PBEsol ΔSCF on r2SCAN+rVV10 geometries predicts that a surface W atom (bonded to H and 10 W, and to C of the adsorbate; level with the adsorbate-free surface's top heavy atom; one of 2 alike) beside reacted EtI (split into C2H5 (on W) and I (on W)) on bare W(110) surface (coverage 0.88 per nm²) (remark: its lab check passed, but had no case like this; other products may be lower) has a BE(W 4f7/2) relative to the Fermi edge with single-line experimental calibration of 31.22 eV and a ΔEB(W 4f7/2) relative to the substrate line of -0.17 eV. LAK ΔSCF on r2SCAN geometries gives a W atom (bonded to 2 O at 2.08 to 2.09 Å and 9 W at 2.70 to 3.23 Å; bonded to the added O; in the electrode's outer plane) at interstitial O (1.5 Å into the monoclinic HfO2(010) from the electrode's outer plane) in a stack of W(110)/monoclinic HfO2(010)/W(110) with an excess of 5.6 O atoms nm⁻² (remark: atoms' shifts narrowly missed their lab check; one small model of the interface) a W 4f7/2 XPS peak position in binding energy (EF = 0, calibrated to one measured peak) of 31.41 eV and a W 4f binding energy shift with respect to the average peak position within the electrode without the defect of 0.25 eV. LAK ΔSCF on r2SCAN geometries gives a W atom (bonded to 13 W at 2.66 to 3.27 Å and 1 Zr at 3.58 Å; 1.5 Å into the electrode from the electrode's outer plane that the polarization points away from) in a stack of orthorhombic Hf0.5Zr0.5O2 between W(001) electrodes (remark: atoms' shifts narrowly missed their lab check; one small model of the interface) a W 4f7/2 XPS peak position in binding energy (EF = 0, calibrated to one measured peak) of 31.07 eV and a ΔEB(W 4f) relative to the mean line inside the electrode of 0.06 eV. PBEsol ΔSCF on r2SCAN+rVV10 geometries predicts that a surface W atom (bonded to 6 C; 2.8 Å below the surface's top heavy atom; one of 12 alike) of bare WC(0001), ending in W (remark: its lab check passed, but had no case like this; the slab is probably too thin, so it may be 0.4 eV off; its calibration, in a metal, may not carry over) has a BE(W 4f7/2) relative to the Fermi edge with single-line experimental calibration of 31.71 eV. RPBE ΔSCF on r2SCAN+rVV10 geometries gives a W atom (bonded to 6 F, and to Ru of the surface) of intact adsorbed WF6 on bare Ru(0001) (coverage 0.99 per nm²) (remark: its lab check passed, but had no case like this; its calibration, in a metal, may not carry over; less sure for a transition metal in a compound) a BE(W 4f7/2) relative to the Fermi edge with single-line experimental calibration of 33.90 eV. HSE06 ΔSCF on r2SCAN+rVV10 geometries gives a W atom (in F5W; bonded to 5 F, and to O of the surface) of reacted WF6 (split into F5OW (with O from the slab, on Hf) and F (on Hf)) on bare monoclinic HfO2(001) (coverage 0.95 per nm²) (remark: its lab check passed, but had no case like this; the surface is metastable, as it has a lower form; its calibration, in a metal, may not carry over; other products may be lower; less sure, as electrons probably drifted into a level that the hole pulls down; functionals disagree widely; less sure for a transition metal in a compound) a W 4f7/2 BE (vs. E_vac of the adsorbate-free surface, one-point calibration to experiment) of 43.74 eV. r2SCAN ΔSCF on r2SCAN+rVV10 geometries predicts that a W atom (bonded to 6 C) of intact adsorbed W(CO)6 on bare Ir(111) (coverage 0.98 per nm²) (remark: its lab check passed, but had no case like this; its calibration, in a metal, may not carry over; at best metastable, as a reacted form is lower; less sure for a transition metal in a compound) has a BE(W 4f7/2) relative to the Fermi edge with single-line experimental calibration of 31.36 eV. LAK ΔSCF on r2SCAN geometries gives a W atom (bonded to 10 W at 2.59 to 3.21 Å; in the electrode's outer plane) in a stack of W(110)/a-SiO2/W(110) MIM structure with 1.8 added oxygen atoms per nm² (remark: atoms' shifts narrowly missed their lab check; one small model of the interface; the stack has a lower, rebuilt form) a W 4f7/2 XPS peak position in binding energy (EF = 0, calibrated to one measured peak) of 30.69 eV and a ΔEB(W 4f) relative to the mean line inside the electrode of -0.49 eV.